Calculated properties

| compound | space group | functional | remark | theoretical electronic band gap [eV] | lab value |
|---|---|---|---|---|---|
| Sc4CS2 | R-3m | r2SCAN meta-GGA | - | 0.00 | - |
| PrMn2O5 | Pbam | r2SCAN+U | 4f levels left out | 1.84 | - |
| BaO4Sn3 | P-3 | HSE06 hybrid DFT | - | 2.66 | - |
| Lu12O28RuTa3 | C2 | HSE06 hybrid DFT | - | 2.69 | - |
| Ba6Mg23 | Fm-3m | r2SCAN+rVV10 | - | 0.00 | - |
| Er2Sn2O7 | Fd-3m | HSE06 hybrid DFT | 4f levels left out | 4.57 | - |
| rh-In2O3 | - | an optimally tuned hybrid with spin-orbit coupling | - | 3.23 | band gap = 3.0 eV (corundum type, approximate) |
| Cu3RbSe4Ti | P-43m | r2SCAN+rVV10 | - | 1.43 | - |